Computed values

[r2SCAN+D4] CuAl2Se4 in I-42m, tetragonal, As substitutional on Se, 1/20 substitution: electronic DOS in a window of about ±0.4 eV centered on the Fermi energy = 0.459 states/eV per atom
[DFT (LDA)] Ti2PdSi2 in P4/mbm, neutral Pd-on-Ti antisite, 30-atom cell (remark: doubtful: the average over energy may be far from the value at the Fermi level itself, and can even change the other way): electronic DOS in a window of about ±0.4 eV centered on the Fermi energy = 0.629 states/eV per atom
[DFT-PBEsol] MgGd3O in R-3m, rhombohedral, Ca substitutional on Mg, 1/6 substitution: electronic DOS in a window of about ±0.4 eV centered on the Fermi energy = 1.294 states/eV per atom, degree of spin polarisation around E_F = 1.05 %, net μ_spin per cell = 0.127 μ_B, largest on-site spin moment = 6.996 μ_B
[MS1] Cu7Ge in Fm-3m, cubic, Bi substitutional on Ge, 1/4 substitution (remark: doubtful): electronic DOS in a window of about ±0.4 eV centered on the Fermi energy = 0.318 states/eV per atom
[DFT-PBEsol] MgNi4Ga3 in R-3m, rhombohedral: electronic DOS in a window of about ±0.4 eV centered on the Fermi energy = 0.480 states/eV per atom
[DFT-PBEsol] paolovite (Pd2Sn), Pb substitutional on Sn, 1/8 substitution: electronic DOS in a window of about ±0.4 eV centered on the Fermi energy = 0.364 states/eV per atom
[DFT-HSE06] D022 VPt3 in I4/mmm, tetragonal, Cu substitutional on Pt (site 2 of 2), 1/24 substitution: electronic DOS in a window of about ±0.4 eV centered on the Fermi energy = 0.512 states/eV per atom, degree of spin polarisation around E_F = 29.04 %, net μ_spin per cell = 9.823 μ_B, largest on-site spin moment = 1.889 μ_B
[DFT-PBEsol] Cs2Co3S4 in C2/m, monoclinic, K substitutional on Cs, 1/8 substitution (remark: doubtful: it relaxed to a cell whose proportions differ from the given one's by over 8%): electronic DOS in a window of about ±0.4 eV centered on the Fermi energy = 0.795 states/eV per atom, degree of spin polarisation around E_F = 3.37 %, net μ_spin per cell = 8.476 μ_B, largest on-site spin moment = 0.768 μ_B
[SOGGA] La4Te2SeS in P2/m, monoclinic (remark: doubtful: the average over energy may be far from the value at the Fermi level itself, and can even change the other way): electronic DOS in a window of about ±0.4 eV centered on the Fermi energy = 0.546 states/eV per atom
[DFT-PBEsol] NiFe in R3m, rhombohedral: electronic DOS in a window of about ±0.4 eV centered on the Fermi energy = 1.160 states/eV per atom, degree of spin polarisation around E_F = -29.91 %, largest on-site spin moment = 2.481 μ_B [expt.: Fe0.5Ni0.5 (alloy, Fm-3m): ordered moment 2.6 μB (for Fe, neutron diffraction and magnetometry)]
[SCAN+rVV10] Sc3ZnAl3Ge2 in P31m, trigonal, Sn substitutional on Ge, 1/6 substitution: electronic DOS in a window of about ±0.4 eV centered on the Fermi energy = 0.448 states/eV per atom
[optB86b-vdW] Ta2WMoS8 in P3m1, trigonal: electronic DOS in a window of about ±0.4 eV centered on the Fermi energy = 0.330 states/eV per atom
[rVV10] W3ReS2Se6 in Pm, monoclinic, Ta substitutional on W (site 2 of 3), 1/6 substitution: electronic DOS in a window of about ±0.4 eV centered on the Fermi energy = 0.305 states/eV per atom
[DFT-HSE06] ordered Zr0.5Ti0.5Se2 in P2/m, monoclinic, Na substitutional on Zr, 1/4 substitution: electronic DOS in a window of about ±0.4 eV centered on the Fermi energy = 0.207 states/eV per atom
[r2SCAN+SOC] Ti5TaAl2C4 in P-3m1, trigonal, neutral vacant Ta site, 48-atom supercell: electronic DOS in a window of about ±0.4 eV centered on the Fermi energy = 0.264 states/eV per atom
[DFT-r2SCAN] NiCu2Ru6 in Immm: electronic DOS in a window of about ±0.4 eV centered on the Fermi energy = 0.829 states/eV per atom, NiCu8–NiRu8 mixing energy (I4/mmm endmembers as reference) = 44.32 meV/atom